Calculated properties

crystal	space group	case	functional	remark	result
CuAu₅Mn	P4/mmm	neutral C interstitial (Cᵢ), 28-atom cell, chemical potentials of the pure elements	MS-PBEl	doubtful: it includes the strain energy of another functional's geometry	formation energy E_f 3.61 eV
TiZrHfN₃	P6̄m2	O-on-N substitution (O(N)) (next to 3 Hf, 2 N and 3 Ti), sublattice concentration 1/24	r2SCAN	-	lattice constant a 3.094 Å; cell length c 16.06 Å; doped-site bond distance d_avg, averaged over the 8 nearest neighbours 2.348 Å; relative change in volume per atom 0.112 %
Zr3TiN	R-3m	Se substituting for N, 1 in 7	HSE06	-	energy of substitution 2.49 eV
HgAg₂GeSSe₃	Cm	(0 1 0) surface plane, 12.4 Å thick film	r2SCAN	-	ionisation energy 6.04 eV